When sulvanite Cu3NbTe4 is calculated with r²SCAN+rVV10, the distance to the next valence band is 0.00 eV.

We ran r2SCAN on Li2AuGe (F-43m) and found that its formation energy is -0.50 eV/atom.

We ran r2SCAN on YSc3(BO3)4 (P-1) and found that its volume is 10.5 Å³/atom.

When Tl3Bi2InS6 (C2/m) is calculated with r²SCAN+rVV10, the electron density of states mass is 0.41 m_e, the effective density of conduction states at 300 K is 6.6e+18 per cm³, the distance to the next conduction band is 1.00 eV, the hole mass is 0.81 m_e, the hole density of states mass is 2.2 m_e and the effective density of valence states at 300 K is 8.3e+19 per cm³.

We ran r2SCAN on CoCuSn4 (P4/mmm) and found that its nearest neighbours (Co–Sn) is 2.70 Å and its nearest neighbours (Cu–Sn) is 2.74 Å.

When Y2AgZn3Ga4 (P-4m2) is calculated with r2SCAN, the electrons per atom (filled shells, Y 4d) is 2.2, the band centre from the Fermi level (filled shells, Y 4d) is -2.24 eV, the electrons per atom (filled shells, Ag 4d) is 9.7, the band centre from the Fermi level (filled shells, Ag 4d) is -5.39 eV, the electrons per atom (filled shells, Zn 3d) is 9.9 and the band centre from the Fermi level (filled shells, Zn 3d) is -7.73 eV.

When TiCoPt2 (I4/mmm) is calculated with r2SCAN, the quadrupole coupling size (Co) is 46.0 MHz and the highest NQR line (Co) is 9.85 MHz.

When Na5TlF8 (I-4) is calculated with r2SCAN, the electron mass (in the ab plane) is 0.78 m_e and the electron mass (along c) is 0.93 m_e.

When CuMg2TeO6 (P1) is calculated with r²SCAN+U, the mean Bader basin volume (Cu) is 9.4 Å³, the mean Bader basin volume (Mg) is 4.7 Å³, the mean Bader basin volume (Te) is 8.6 Å³ and the mean Bader basin volume (O) is 13.2 Å³.

When Ca4InGa (C2/c) is calculated with r2SCAN, the states at the Fermi level is 0.50 per eV per atom.

When CsMo(SO4)2 (P-3) is calculated with r²SCAN+U, the quadrupole coupling size (Mo) is 0.965 MHz, the highest NQR line (Mo) is 0.289 MHz, the field gradient Vzz (S) is -3.13 ×10²¹ V/m², the field gradient's asymmetry (S) is 0.00, the quadrupole coupling size (S) is 5.25 MHz and the highest NQR line (S) is 2.63 MHz.

We ran r2SCAN on La2Zn (I4/mmm) and found that its absorption of a small sphere in water (400 to 700 nm) is 17 μm²/μm³ and its absorption of a small sphere in water (700 to 1350 nm) is 4.7 μm²/μm³.

When gadolinium titanate (Gd2Ti2O7) (C2/m) is calculated with r2SCAN, the elastic constant (C11) is 167 GPa, the elastic constant (C12) is 107 GPa, the elastic constant (C13) is 106 GPa, the elastic constant (C22) is 146 GPa, the elastic constant (C23) is 96.5 GPa and the elastic constant (C33) is 167 GPa.

When C12H12Br2CdN2O2 (P-1) is calculated with r²SCAN+rVV10, the mean Bader basin volume (N) is 14.4 Å³, the mean Bader basin volume (H) is 5.8 Å³, the mean Bader basin volume (Cd) is 16.4 Å³, the mean Bader basin volume (C) is 8.6 Å³, the mean Bader basin volume (O) is 14.1 Å³ and the mean Bader basin volume (Br) is 33.7 Å³.

We ran r2SCAN on SrCuAlS3 (P21/m) and found that its elastic constant (C46) is 1.7 GPa.

When Sr2Ir2CuSi3 (Amm2) is calculated with r2SCAN, the colour CIELAB (L*) is 75, the colour CIELAB (a*) is -2, the colour CIELAB (b*) is 8 and the colour CIELAB (C*) is 8.

We ran r2SCAN on Sc3PtZn (Cmcm) and found that its calculated band gap with spin-orbit coupling is 0.00 eV.

When CsCaRhF6 (Imma) is calculated with r2SCAN, the nearest neighbours (Rh–F) is 1.97 Å, the nearest neighbours (Ca–F) is 2.21 Å and the nearest neighbours (Cs–F) is 3.14 Å.

When Ti5Ga2Ge (I4/mcm) is calculated with r2SCAN, the electrons per atom (filled shells, Ge 4s) is 1.4, the band centre from the Fermi level (filled shells, Ge 4s) is -9.16 eV, the electrons per atom (filled shells, Ge 4p) is 3.3 and the band centre from the Fermi level (filled shells, Ge 4p) is -3.03 eV.

When C8H14F3PS (P-1) is calculated with r²SCAN+rVV10, the volume is 9.6 Å³/atom.

We ran r²SCAN+rVV10 on CsCaPuBr6 (P-31c) and found that its magnetisation is 0.16 T.

When Cs2CaCoCl6 (Fm-3m) is calculated with r²SCAN+U+rVV10 shifted to the HSE06 gap, the refractive index at long wavelengths is 1.73, the electronic permittivity is 3.00, the refractive index at 589 nm is 1.76, the Abbe number is 44, the onset of direct absorption at 1 per μm is 4.73 eV and the calculated onset above band gap is 0.24 eV.

We ran r2SCAN on Sr3In4Ge4 (Immm) and found that its nearest neighbours (Ge–Ge) is 2.68 Å, its nearest neighbours (In–Ge) is 2.83 Å and its nearest neighbours (Sr–Ge) is 3.30 Å.

We ran r2SCAN on ordered Sn0.5Ge0.5 (F-43m) and found that its nearest neighbours (Sn–Ge) is 2.65 Å.

When NaAlNpO5 (C2/c) is calculated with r²SCAN+U, the sizes of spin moments (with spin-orbit coupling, Np) is 0.96 μB.

We ran r2SCAN on ScZrRuZn (P4mm) and found that its nearest neighbours (Zr–Ru) is 2.77 Å, its nearest neighbours (Sc–Ru) is 2.84 Å and its nearest neighbours (Sc–Zn) is 2.87 Å.

We ran r2SCAN on Sr2Rh2Zn3 (C2/m) and found that its elastic constant (C11) is 95.4 GPa, its elastic constant (C12) is 34.4 GPa, its elastic constant (C13) is 35.4 GPa, its elastic constant (C22) is 123 GPa, its elastic constant (C23) is 66.2 GPa and its elastic constant (C33) is 104 GPa.

When AgHI (C2/m) is calculated with r²SCAN+rVV10 shifted to the HSE06 gap, the refractive index at long wavelengths is 2.04, the electronic permittivity is 4.17, the refractive index at 589 nm is 2.12, the birefringence at long wavelengths is 0.069, the birefringence at 589 nm is 0.076 and the Abbe number is 16.

When Ba2Ag7In (P-4m2) is calculated with r2SCAN, the formation energy is -0.20 eV/atom.

We ran r²SCAN+rVV10 on YPuBr5 (P21/m) and found that its states at the Fermi level per eV per atom of its element (Y 4d) is 0.15, its states at the Fermi level per eV per atom of its element (Pu 6d) is 0.077, its states at the Fermi level per eV per atom of its element (Pu 5f) is 0.59 and its states at the Fermi level per eV per atom of its element (Br 4p) is 0.011.

We ran r²SCAN+rVV10 shifted to the HSE06 gap on C16H16N4O (P-1) and found that its refractive index at long wavelengths is 1.86, its electronic permittivity is 3.45, its refractive index at 589 nm is 1.97, its birefringence at long wavelengths is 0.505, its birefringence at 589 nm is 0.706 and its onset of direct absorption at 1 per μm is 3.17 eV.

We ran r²SCAN+U on Sc2HfVO6 (R3) and found that its distance to the next valence band of its spin is 0.01 eV.